r²SCAN+U predicts that Cs₂ScV₃F₁₂ (R3̄m) has a Cs 5p orbital occupancy per atom of 6.0, a centre of gravity of the occupied Cs 5p states with respect to the Fermi energy of -9.70 eV, a Sc 3d orbital occupancy per atom of 1.0, a centre of gravity of the occupied Sc 3d states with respect to the Fermi energy of -7.49 eV, a V 3d orbital occupancy per atom of 3.2 and a centre of gravity of the occupied V 3d states with respect to the Fermi energy of -1.88 eV. r²SCAN+rVV10 predicts that NpSnCl₅ (P2₁/m) has an unsigned on-site spin magnetic moment (Np, w/ SOC) of 3.49 μ_B. r²SCAN predicts that Ba₂Au₃Ga₄Al (P4̄m2) has a Ba 5p orbital occupancy per atom of 5.9, a centre of gravity of the occupied Ba 5p states with respect to the Fermi energy of -13.38 eV, an Au 5d orbital occupancy per atom of 9.6, a centre of gravity of the occupied Au 5d states with respect to the Fermi energy of -4.91 eV, a Ga 4s orbital occupancy per atom of 1.4 and a centre of gravity of the occupied Ga 4s states with respect to the Fermi energy of -6.10 eV. r²SCAN predicts that YZn₄ (I4/mmm) has a stiffness coefficient c11 of 119 GPa, a stiffness coefficient c12 of 61.6 GPa, a stiffness coefficient c13 of 73.9 GPa, a stiffness coefficient c33 of 114 GPa, a stiffness coefficient c44 of 45.9 GPa and a stiffness coefficient c66 of 37.8 GPa. r²SCAN gives Mg₃WIr₄ (P4/mmm) a W 5d orbital occupancy per atom of 4.8, a centre of gravity of the occupied W 5d states with respect to the Fermi energy of -4.58 eV, an Ir 5d orbital occupancy per atom of 8.3 and a centre of gravity of the occupied Ir 5d states with respect to the Fermi energy of -3.52 eV. r²SCAN gives Ca₄LaGa₅ (P4/mmm) a width of the hyperbolic frequency range of 0.00 eV and an average imaginary part of the interband relative permittivity (800–2500 nm) of 26. r²SCAN+rVV10 gives MnNb₂S₆ (C2/m) a bulk modulus B0 of 45 GPa. r²SCAN gives Cs₃Pb₂CuF₉ (C2/m) an atomic volume of 19 Å^3/atom.